compound, space group, case, functional, result
Cu4InGa3O8, P-3m1, -1% biaxial strain in the (10-10) plane, SevenNet-l3i5 (machine-learned potential), volume 11.9 Å³ per atom
LaSr4, R-3m, -, PET-OMAD-S (machine-learned potential), bulk modulus B0 14 GPa
CaAu2O4, I41/a, on the lattice of SrAu2O4, DFT-r2SCAN, effective mass of electrons 2.78 m_0
Pb2SnZrO6, Fm-3m, -, r2SCAN+rVV10, computed Eg 2.98 eV